Calculated properties

compound, space group, system, functional, remark, γ_surf [J m⁻²]
CrMo2WN4, "P-3m1, no. 164", "(11-20)-oriented surface, 4.2 Å thick layer", DFT (LDA), doubtful, 2.91
Ni3CoHf2Si4, "Cm, no. 8", "(0 1 0)-oriented surface, 5.6 Å thick layer", DFT-r2SCAN, doubtful: it includes the strain energy of another functional's geometry, 2.47